{"compound": "wurtzite GaN", "space_group": "No. 186", "system": "S–vacancy complex (S_N–Vac_Ga), charge -2, Cs symmetry, local vibrational mode: the 2nd highest of 4, in a phonon gap", "method": "r²SCAN", "mode kinetic energy fraction on the defect S": 0.53, "mode KE fraction on one nearby N": 0.11, "squared amplitude of the normalized mass-weighted eigenvector on a Ga atom 2.24 Å from the defect S": 0.08, "squared amplitude of the normalized mass-weighted eigenvector on a Ga atom 2.26 Å from the defect S": 0.05, "vibration angle of the defect's S atom with respect to the c-axis [°]": 36}